When a neutral Vac(Ti) center (site 1 of 3) in Ti3NbC2 (Imm2) (24 atoms per supercell, pure elements as reference) is calculated with DFT (r2SCAN), the defect formation enthalpy ΔH_f is 4.26 eV.
We ran MACE-MPA-0 (machine-learned potential) on a neutral Vac(O) center (site 2 of 5) in ordered Mg0.2Zn0.8O (Cm) (30 atoms per supercell, pure elements as reference) and found that its defect formation enthalpy ΔH_f is 5.27 eV.